DFT (r2SCAN) run on Sr2Au3AgGa4 (C222, No. 21), Cu substituting for Au (CuAu) (5-fold site), 1 in 9 finished: ΔE_sub = 0.84 eV
DFT-LDA run on V4C2PS (P-6m2), (11-20) surface, 6.1 Å film finished: D(E) averaged from about 0.2 eV below to about 0.2 eV above E_F = 0.944 states/eV per atom
DFT-LDA run on Sc3AuGa2 (P4/mmm, No. 123), (110) face, 4.8 Å film (remark: doubtful: it includes the strain energy of another functional's geometry) finished: surface energy = 1.44 J m-2
DFT (r2SCAN) run on LaNiGa (P63/mmc, No. 194), neutral Ga-site vacancy (VGa), 24-atom cell finished: D(E) averaged from about 0.4 eV below to about 0.4 eV above E_F = 0.896 states/eV per atom